r²SCAN shifted to the HSE06 gap run on Ag6Au2Se3S (space group C2) finished: calculated absorption threshold measured from the band-gap energy = 0.16 eV, energy at which direct absorption first reaches 10 per micrometre = 1.65 eV, coefficient of direct absorption for 589 nm light = 21 per μm, photovoltaic efficiency limit of a 0.5 μm film from direct optical transitions = 26.3 %